| formula | space group | functional | lowest optical phonon frequency at Γ (imaginary shown as negative) [1/cm] |
|---|---|---|---|
| CrW2Ta | Imm2 | PBEsol | 154.0 |
| Ti2ZrNi | P4/mmm | HISS | 96.93 |